Calculated properties

| compound | space group | system | theory | remark | core-level Se 3d binding-energy shift (relative to the perfect crystal) [eV] |
|---|---|---|---|---|---|
| zinc-blende ZnSe | F-43m, #216 | gold incorporated on the zinc sublattice (Au_Zn), charge -1, atom: Se with 3 Zn at 2.41 Å and 1 Au at 2.58 Å, 2.6 Å from the defect | HSE06 ΔSCF on r2SCAN geometries | such values missed their lab check, which had only other elements | -0.71 |